Calculated properties

With harmonic transition-state theory on RPBE//rev-vdW-DF2, we obtain for the reaction Al(CH3)2Cl* → Al(CH3)2* + Cl* on Al/Rh-terminated RhAl(110) precovered with 7.9 CH3 per nm² (1.01 nm² cell) (remark: the saddle has no imaginary mode on a rigid slab; the layer rearranges into a higher form than its reference, and a lower one may exist; may be too fast, as any rise to the separated fragments isn't counted) a log10(reaction probability per collision from the gas) at 300 °C, site blocking by the layer ignored of -40.4.
With RPBE ΔSCF on r²SCAN+rVV10 geometries, we obtain for an O atom (in CO; bonded to C) of the adsorbed product of the step CoCp(CO)2 → Co(C5H5)(CO)* + CO* on clean Pd(111) surface (adsorbate coverage of 0.95 per nm²) (remark: not checked against measurements; may be in another magnetic state; the product may have lower forms) an E_B(O 1s) plus adsorbate-free surface work function, minus E_B of O bonded to C in gaseous CoCp(CO)2 of -3.02 eV.
With HSE06 ΔSCF on r²SCAN+rVV10 geometries, we obtain for a Cl atom (bonded to Mo) of intact adsorbed MoO2Cl2 on bare (110) face of In₀.₅Ga₀.₅As (adsorbate coverage of 0.69 per nm²) (remark: not checked against measurements; the alloy is an ordered stand-in; less sure, as electrons probably drifted into a level that the hole pulls down) a Cl 2p3/2 core-level shift (CLS) from the line of Cl bound to Mo in gas-phase MoO₂Cl₂ of -3.05 eV.
With PBEsol on HSE06 geometries, we obtain for Irᵢ in ZB GaAs (charge +2, spin 1/2, about Cs symmetry, nucleus: Ga with 1 Ir at 2.43 Å, 3 As at 2.66 to 2.74 Å and 3 Ga at 2.67 to 2.70 Å, part of the defect, 2.43 Å from the atom with the most spin) a Voronoi atomic spin population ρ of 0.005 electrons.
Calculations on Si–Ge bond cleavage in Si(GeH₃)(OH)₂-GeH₃ (a cluster model of SiGe) by OH⁻ in aqueous solution (1 extra explicit H2O, 1 M etchant, associative mechanism) with ωB97M-V/SMD//B3LYP-D4 (remark: this method missed its lab check; with so few waters the separated reactants lie too high, so the etchant seems too reactive) yield a G(product complex) − G(separated reactants) at 25 °C of -122.3 kJ mol⁻¹.
Calculations on the gas-phase protolysis Sc(Me-amd)3 + HI → Sc(Me-amd)2I + HMe-amd (HMe-amd: N,N'-dimethylacetamidine, Me-amd: N,N'-dimethylacetamidinate) with r²SCAN-D4//ωB97X-D3(BJ) (remark: the same calculation in ωB97M-V missed its lab check on transition metals' reaction enthalpies) yield a ΔH_rxn at 298 K of -44.4 kJ mol⁻¹.
With r2SCAN, we obtain for a Ga atom (bonded to 5 O at 1.82 to 2.06 Å) in amorphous Ga-Zn mixed oxide with a molar Ga-to-Zn ratio of 5:1 (non-defective cell, melt-quench realization 8) (remark: such values missed their lab check; a learned potential made the glass) a quadrupole interaction constant C_Q of the ⁷¹Ga nucleus of 14.6 MHz and a η_Q of 0.74.
With r²SCAN+rVV10//rev-vdW-DF2, we obtain for AlClI₂/D0_23-ZrAl₃(110) (Al-terminated) (remark: the same calculation in rev-vdW-DF2 missed its lab check; some starts fell apart, so it may be short-lived) a chemisorption or physisorption energy (negative if bound) of -2.61 eV and a ΔE_form (ref. Al(s), HCl(g), HI(g), H₂(g)) of -5.53 eV.
Calculations on the nearest metal to an H on metal at interstitial H (charge -1) in amorphous In-Zn mixed oxide with a molar In-to-Zn ratio of 2:1 with r2SCAN (remark: such values missed their lab check, which had only other elements; a learned potential made the glass; some sites aren't minima in HSE06; some sites include a lasting rearrangement of the glass; most sites probably have a lower form) yield a mean magnitude of the ¹¹⁵In quadrupolar coupling constant C_Q over 17 sites where that atom is In of 249 MHz, a magnitude of the ¹¹⁵In NQCC C_Q, lowest of 17 In-occupied sites of 153 MHz, a max abs(C_Q) for ¹¹⁵In over 17 sites where that atom is In of 399 MHz, a 1σ spread in the magnitude of C_Q(¹¹⁵In) across 17 In sites of 74 MHz, a mean abs(C_Q) of ¹¹⁵In over 3 sites coordinated by 4 O and 1 H of 271 MHz and a mean abs(C_Q) of ¹¹⁵In over 14 sites coordinated by 5 O and 1 H of 244 MHz.
With r²SCAN+rVV10, we obtain for a single Mn adatom at a close-packed step of Au(100) a minimum Au distance at the step's foot of 2.63 angstrom, a Bader partial charge at the base of the step of 0.98 e and a magnitude of the Hirshfeld-partitioned spin moment at the step foot of 4.65 Bohr magnetons.
Calculations on an In atom (with a share of the trapped electrons; neighbours O at 2.14, 2.18, 2.19 and 2.24 Å; nearest metal In at 3.04 Å; 4.88 Å from the defect) at interstitial H (charge -1; as a hydroxyl; nearest metals In at 2.3 Å, In at 2.7 Å, In at 2.7 Å, In at 2.8 Å and In at 3.1 Å) in In₂O₃ with an amorphous structure with HSE06 on r²SCAN geometries (remark: such values missed their lab check, which had only other elements; a learned potential made the glass; it may ionize in a larger cell; metals trap two of the electrons, and in HSE06 such forms are almost never as stable as charge +1; includes a lasting rearrangement of the glass) yield a ¹¹⁵In NQCC (C_Q) of 160 MHz and a η_Q of 0.42.
With LAK on r²SCAN geometries, we obtain for the P-4m2 phase of Si₃Ge with beryllium substituted for 6.25% of its germanium atoms (7.5×10²⁰ dopants per cm³) (long-range-ordered alloy, regularly spaced neutral dopants, constrained to the pristine r2SCAN cell, no SO coupling) (remark: the same calculation in HSE06 missed its lab check) a hole optical mass of 0.397 m_0 and an unscreened Drude plasma energy of 2.29 eV.
With ωB97M-V//ωB97X-D3(BJ), we obtain for the pre-reactive complex for the protonolysis reaction Ti(NH₂)₃Cl + NH₃ → Ti(NH₂)₄ + HCl in the gas phase (in the singlet electronic state) (remark: not checked against measurements) a 298 K enthalpy referenced to the isolated reactants of -39.5 kJ mol⁻¹.
With HSE06, we obtain for C on Al's site in GaAl7N8 (Cm) (an ordered alloy, on the 4b site with 4 N neighbours at a mean 1.89 Å) a closest carbon–nitrogen distance, charge state -3 of 1.29 angstrom and a displacement of C from the lattice site in charge state -3 of 1.80 angstrom.
With DD-r²SCAN + one-dimensional multiphonon theory with HSE06 coupling, we obtain for N_O in C-type Sc₂O₃ (net magnetization 2 μB (q = +3), 1 μB (q = +2)) (remark: one charge is never the lowest (negative U); from an extrapolated curve; the repulsion is overstated; such values missed their lab check badly, and real capture can be far faster) a direct nonradiative multiphonon hole capture cross section at T = 300 K, initial charge state +2 of 4.4e-20 cm².
With r²SCAN+rVV10, we obtain for zb-ZnS:Cd with Cd on 4.17% of cation sites (no applied stress, one SQS realization with cell contents Zn₄₆Cd₂S₄₈) (remark: not checked against measurements) a ΔE vs. wurtzite (B4) of -5.4 meV per formula unit.
Calculations on Zn-doped 3C-SiC (F-43m) with 6.25% of the C sites substituted (3.0×10²¹ cm⁻³) (non-SOC calculation, ordered array of neutral impurities, host at its undoped r2SCAN lattice constants) with r2SCAN (remark: not checked against measurements) yield a net magnetisation per impurity atom of 2 Bohr magnetons, a Zn local moment of 0.38 Bohr magnetons and a magnetic moment on the neighbours of Zn of 0.40 Bohr magnetons.
Calculations on one impact of a neutral 5 eV F atom on free sheet of graphene (incident along the normal, aimed at a point 0.1 Å from the highest C atom, on a line that passes 0.10 Å from C at the top and 1.36 Å from C at the top, slab at 0 K) with r²SCAN molecular dynamics (remark: the total energy wasn't well conserved; one trajectory, not a mean) yield a max. recoil KE of any C slab atom of 2.89 eV.
With r2SCAN, we obtain for an O atom (bonded to 2 Ga and 1 Zn at 1.84 to 1.95 Å) in amorphous Ga-Zn mixed oxide with a molar Ga-to-Zn ratio of 1:2 (non-defective cell, melt-quench realization 7) (remark: such values missed their lab check; a learned potential made the glass) a ¹⁷O quadrupole coupling constant (C_Q) of 4.52 MHz and a η_Q of 0.46.
Calculations on a C atom (bonded to 2 H, N and C; one of 2 alike) of gaseous diethylamine (HNEt2) (molecule in isolation) with all-electron r²SCAN ΔSCF on r²SCAN+rVV10 geometries yield an E_B(C 1s) − E_B(C 1s of C bonded to 4 H in gas-phase CH₄) of 0.39 eV.
Calculations on a single Ti adatom on 3% biaxially tensile-strained Cu(110) with transition-state theory on RPBE with r²SCAN+rVV10's prefactor (remark: not checked against measurements; the adatom is metastable, as it's lower once it enters or rearranges the surface; the prefactor is assumed, and may be tenfold off) yield an exchange rate per path with a surface atom at 25 °C of 3.5e+09 s⁻¹, an exchange rate per path with a surface atom at 100 °C of 1.3e+10 s⁻¹ and an exchange rate per path with a surface atom at 250 °C of 5.9e+10 s⁻¹.
With ωB97M-V/C-PCM//B3LYP-D4, we obtain for the aqueous cleavage of the Sn-O bond of Sn(OH)3-OIn(OH)2(H2O) (a cluster model of an oxide of In, Ga, Zn or Sn, such as IGZO or ITO) by oxalic acid (1 M etchant, 3 more waters treated explicitly, bond from the metal to the incoming group forms first) (remark: this method missed its lab check; includes the metal's uptake of water; the metal may hold too few waters; forms with a further bridge, which can be much lower, were left out) a G(reactant complex) − G(separated reactants) at 25 °C of -34.3 kJ mol⁻¹, a Gibbs free energy of the first transition state (Sn-O bond formation) relative to the separated reactants at 25 °C of -33.7 kJ mol⁻¹, an intermediate free energy referenced to the free reactants (bond not yet broken, entering group other than water bonded to the metal, 25 °C) of -91.5 kJ mol⁻¹, a relative Gibbs energy of TS2 (Sn-O cleavage and H transfer, 25 °C, separated reactants = 0) of -30.4 kJ mol⁻¹ and a G(product complex) − G(separated reactants) at 25 °C of -76.2 kJ mol⁻¹.
Calculations on a Zn atom (neighbours O at 1.91, 1.92, 2.00 and 2.03 Å; nearest metal Ga at 2.77 Å; 3.78 Å from the defect) at interstitial H (charge +1; as a hydroxyl; nearest metals Ga at 2.3 Å, In at 2.7 Å, In at 2.7 Å, In at 2.9 Å and In at 2.9 Å) in a-In–Ga–Zn–O with cation ratio In:Ga:Zn = 3:1:2 with LAK ΔSCF on r²SCAN geometries (remark: not checked against measurements; a learned potential made the glass; includes a lasting rearrangement of the glass; without the cell's charged background, about 0.2 eV higher per unit of positive charge) yield a core-electron binding energy shift ΔCEBE of Zn 2p from the Zn mean in the defect-free film of -0.02 eV.
With harmonic transition-state theory on optB88-vdW//rev-vdW-DF2, we obtain for the reaction Pt(CH2CHCH2)2* → Pt(CH2CHCH2)* + CH2CHCH2* on Si-terminated PtSi(011) (axes b < a < c) precovered with 17.7 Pt per nm² (supercell area of 1.58 nm²) (remark: the same calculation in rev-vdW-DF2 missed its lab check on clean surfaces' barriers; the surface itself rearranges; may be too fast, as any rise to the separated fragments isn't counted) a log10(k_f/s⁻¹) at 200 °C of 11.1, a log10(k_f/s⁻¹) at 300 °C of 11.4, a log10(k_f/s⁻¹) at 400 °C of 11.6 and a log10 of the reactive sticking coefficient at 300 °C of 0.0.
With r²SCAN on HSE06 geometries, we obtain for the (Nᵢ–Mn_Ga) defect complex in hexagonal GaN (charge -1, spin 2, about Cs symmetry, nucleus: Ga with 4 N at 1.92 to 1.96 Å, 3.07 Å from the atom with the most spin, mean of 2 alike) a ⁶⁹Ga quadrupolar coupling constant C_Q of -10.2 MHz and a Voronoi atomic spin population ρ of 0.007 electrons.
With optB88-vdW//rev-vdW-DF2, we obtain for the bimolecular surface step between Rh(acac)* and O* on Rh(100) that yields Rh(CH₃C(O)CHC(CH₂)O)* + OH* (acac: acetylacetonate) (remark: the same calculation in rev-vdW-DF2 missed its lab check) an E_act vs. separately adsorbed reactants of 1.12 eV.
With PBEsol + Kubo-Greenwood, we obtain for amorphous solid Ta₆₀C₁₅N₂₅ (melt-quenched, frozen ions) (remark: the same calculation in r2SCAN missed its lab check on glasses; a learned potential made the glass) a zero-temperature resistivity of 215 uOhm cm.
Calculations on an In atom (neighbours O at 2.14, 2.17, 2.18 and 2.18 Å; H at 2.38 Å; nearest metal Zn at 2.75 Å; 2.02 Å from the defect) with the most spin in its sphere at an O vacancy holding one H (charge 0; as H on metal; the missing O was bonded to 3 In and 1 Zn; nearest metals Zn at 1.9 Å, In at 2.0 Å, In at 2.3 Å, In at 2.6 Å and Zn at 3.7 Å) in amorphous In-Ga-Zn oxide (In:Ga:Zn = 1:1:2) with LAK on r²SCAN geometries (remark: not checked against measurements; a learned potential made the glass; it may ionize in a larger cell; the isotropic part lacks core polarization; this form is never the stable one in HSE06) yield an A_iso(¹¹⁵In) of 5173 MHz, an A_min(¹¹⁵In) (hyperfine principal value of smallest magnitude) of 5102 MHz, a ¹¹⁵In hyperfine coupling tensor principal component (intermediate in magnitude) of 5108 MHz and a principal hyperfine parameter A_ii of ¹¹⁵In (largest in magnitude) of 5309 MHz.
Calculations on an O atom (bonded to 3 Ga; 2.49 Å from the defect) at an O vacancy holding one H (charge +1; as H on metal; the missing O was bonded to 3 Ga; nearest metals Ga at 1.8 Å, Ga at 2.1 Å, Ga at 2.4 Å, Ga at 3.2 Å and Ga at 3.5 Å) in Ga₂O₃ with an amorphous structure with r2SCAN (remark: not checked against measurements; a learned potential made the glass; without the cell's charged background, about 0.2 eV higher per unit of positive charge; with the core hole its sign may differ) yield an initial-state O 1s core-level shift (CLS) from the mean O binding energy in the defect-free film of 0.54 eV and a ΔE_B(O 1s, initial state) with respect to the same site in the defect-free cell of 0.14 eV.
With r2SCAN, we obtain for an Nb atom inserted into amorphous WSi₂ (relaxation started from the biggest holes in the network, averaged over sites) (remark: not checked against measurements; a learned potential made the glass) a solution energy relative to bulk Nb of -0.80 eV.
With r²SCAN on r²SCAN+rVV10 geometries, we obtain for γ-InSe (R3m) doped with Cl on 3.12% of the Se sites (5.3×10²⁰ cm⁻³) (layered bulk crystal, neutral dopants repeated periodically, site touching 3 In in the upper half of its layer along z, lattice constants of the undoped crystal (r2SCAN+rVV10), SOC excluded) (remark: the same calculation in HSE06 missed its lab check) a rigid-band blue shift of the absorption edge of the undoped host at the same electron density of 0.881 eV, a m*_opt (undoped host, rigid bands, same electron concentration) of 0.345 m_0 and a rigid-band unscreened plasma energy of the pristine host at equal electron density of 1.46 eV.
Calculations on gaseous Ga(vinyl) (name: vinylgallium) with G0W0@ωB97X-D3(BJ)//ωB97X-D3(BJ) (remark: not checked against measurements) yield a negative of the energy of occupied level 8 relative to vacuum, counted from the highest, degenerate levels grouped of 25.8 eV and a negative of the energy of occupied level 9 relative to vacuum, counted from the highest, degenerate levels grouped of 26.0 eV.